First-principles data

r2SCAN predicts that orthorhombic TaNb$_{5}$ (Cmmm, orthorhombic) has an absorptive part of the interband relative permittivity at 0.5 eV of 17, an absorptive part of the interband relative permittivity at 0.75 eV of 7.3, an absorptive part of the interband relative permittivity at 1 eV of 7.7, an absorptive part of the interband relative permittivity at 1.25 eV of 10, an absorptive part of the interband relative permittivity at 1.5 eV of 12 and an absorptive part of the interband relative permittivity at 2 eV of 15.
r2SCAN gives tetragonal Y$_{5}$AuZn$_{4}$ (P4/mmm, tetragonal) an absorptive part of the interband relative permittivity at 0.5 eV of 34, an absorptive part of the interband relative permittivity at 0.75 eV of 27, an absorptive part of the interband relative permittivity at 1 eV of 20, an absorptive part of the interband relative permittivity at 1.25 eV of 19, an absorptive part of the interband relative permittivity at 1.5 eV of 20 and an absorptive part of the interband relative permittivity at 2 eV of 15.
r2SCAN gives orthorhombic ZrAgInGa (Pmmm, orthorhombic) an absorptive part of the interband relative permittivity at 3 eV of 14 and an absorptive part of the interband relative permittivity at 5 eV of 10.
r2SCAN predicts that cubic Ba$_{2}$ZnTaO$_{6}$ (Fm$\bar{3}$m, cubic) has an absorptive part of the interband relative permittivity at 0.5 eV of 13, an absorptive part of the interband relative permittivity at 0.75 eV of 4.7, an absorptive part of the interband relative permittivity at 1 eV of 1.7, an absorptive part of the interband relative permittivity at 1.25 eV of 2.1, an absorptive part of the interband relative permittivity at 1.5 eV of 1.1 and an absorptive part of the interband relative permittivity at 2 eV of 0.12.